Calculations on chalcopyrite SnZnP$_2$ (I$\bar{4}$2d, tetragonal) with r2SCAN+rVV10 yield a mass density of 4.57 g/cm³, a signed distance to the hull of all other phases (positive above) of -32 meV atom⁻¹ and an E$_{coh}$ per atom of 3.33 eV atom⁻¹. In the lab, it shows a density of 4.53 g/cm³ (chalcopyrite, from lattice constants). With G0W0@r2SCAN, we obtain for normal spinel Al$_2$MgO$_4$ a theoretical smallest vertical QP gap minus fundamental QP gap (G₀W₀ without e–h interaction) of 0.00 eV. Calculations on the (021) facet of orthorhombic ZnSc$_2$ (Cmcm, orthorhombic) with r2SCAN yield a surface energy σ of 1.52 J/m². Calculations on cubic Bi$_4$Au$_3$Sm$_3$ (I$\bar{4}$3d, cubic) with HSE06 (remark: 4f levels left out) yield a theoretical band gap of 0.73 eV. Calculations on trigonal CrVGeC (P$\bar{3}$m1, trigonal) with r2SCAN yield an average volume per atom of 11.9 Å³ per atom. With r2SCAN+rVV10, we obtain for monoclinic Ca$_3$K$_2$I$_8$ (C2/m, monoclinic) a mass density of 3.49 g/cm³, a signed distance to the hull of all other phases (positive above) of 29 meV atom⁻¹ and an E$_{coh}$ per atom of 3.31 eV atom⁻¹. With r2SCAN, we obtain for CuZn2GaS4 (I-42m) a B$_0$ of 82 GPa. With revTPSS, we obtain for rhombohedral Al$_3$TiTh$_2$ (R$\bar{3}$m, rhombohedral) an average volume per atom of 21.4 Å³ per atom.